Computed values

crystal; symmetry; system; theory; remark; result
AgZnHgI5 (silver zinc mercury iodide); P1, no. 1; -; r²SCAN+D3(BJ)-ATM; -; average electron effective mass 0.48 mₑ
intermetallic AgAl6; C2/m, no. 12; -; MACE-MPA-0 (machine-learned potential); without LO-TO splitting; highest Γ-point phonon frequency 261 1/cm
CdSn3O4 (cadmium tin oxide); Pmm2, no. 25; -; HSE; -; calculated energy band gap 0.0 eV
SrYAl4; F-43m; -1% biaxial strain in the (110) plane; HSE; -; cell volume per atom 21 Å³/atom
AsAuO4; C2/c, no. 15; -; r²SCAN; -; cell volume per atom 15 Å³/atom
Ca2CuSi (calcium copper silicide); Fm-3m, no. 225; -; r²SCAN; -; "electronic density of states near the Fermi level (within about 0.2 eV) 0.420 states/eV per atom; Fermi velocity averaged over the Fermi surface 5.335 10⁵ m/s; direction-averaged Drude plasma frequency 4.255 eV; direction-averaged ρλ 15.86 10⁻¹⁶ Ω m²"
CaRhN (calcium rhodium nitride); P4/mmm, no. 123; -; GGA-PBEsol; -; cell volume per atom 16 Å³/atom
YTi2Rh3; P4/mmm; -; PET-OMAD-S (machine-learned potential); without LO-TO splitting; highest Γ-point phonon frequency 268 1/cm
AgBaHfNaSe4; I-4, no. 82; -; r²SCAN; -; "D_calc 5.410 g/cm3; mean nearest-neighbor separation 2.698 Å; a 7.415 Å; cell length c 8.515 Å; mean distance between the hafnium site and the 4 closest atoms 2.514 Å"
ZnCdSn2P3As; P1; -1% biaxial strain in the (001) plane; GGA-PBEsol; -; calculated minimum direct energy gap 0.336 eV
BeAg2SnTe4 (beryllium silver tin telluride); I-42m, no. 121; [100]–[001] shear strain: +1.5%; PET-OMAD-S (machine-learned potential); without LO-TO splitting; highest Γ-point phonon frequency 457 1/cm
intermetallic LiNi3; Pm-3m, no. 221; -; r²SCAN; -; "electronic density of states near the Fermi level (within about 0.4 eV) 0.885 states/eV per atom; degree of spin polarisation around EF -59.36 %; maximum phonon frequency at Γ (simulation cell) 485.6 1/cm; maximum local spin moment 0.597 μB"
Al2Ga2N3P; Cmm2, no. 35; ε_biax = +1.5% in the (001) plane; HSE; -; cell volume per atom 13 Å³/atom
CsAgC2 (cesium silver carbide); P4/mmm, no. 123; -; rev-vdW-DF2; -; cell volume per atom 31 Å³/atom
Au4Se4BrCl3; P1; -; rVV10; -; calculated energy band gap 0.4 eV
Fr3LuF6 (francium lutetium fluoride); I4/m, no. 87; -; r²SCAN; -; "a 6.909 Å; cell length c 10.20 Å; D_calc 6.537 g/cm3; mean nearest-neighbor separation 2.412 Å"
As4GePb2Sn; I-4, no. 82; -; DFT-LDA; -; cell volume per atom 26 Å³/atom
VClBr3; Pmn21; at 2 GPa; LDA+U; -; net magnetic moment μ 0.2 μB/atom
Lu4N2SSn; P-6m2, no. 187; -; GGA-PBEsol; -; bulk elastic modulus 124 GPa
WRu3Si4 (tungsten ruthenium silicide); R3, no. 146; -; r²SCAN; -; cell volume per atom 13 Å³/atom
Rh2B3 (rhodium boride); P6_3/mmc, no. 194; -; DFT-LDA; -; enthalpy of formation -0.1 eV atom⁻¹
intermetallic PtPd2Cd; Cmmm, no. 65; -; MACE-MPA-0 (machine-learned potential); -; cell volume per atom 17 Å³/atom
Mg2LaHgP3 (magnesium lanthanum mercury phosphide); P6_3/mmc, no. 194; ε_[11-20] = -1.2%, uniaxial; r²SCAN; -; lowest zone-center optical phonon frequency (negative if imaginary) 22.10 1/cm
Ag2GaLuSe2Te2; C2, no. 5; -; MS-PBEl; -; average electron effective mass 0.20 mₑ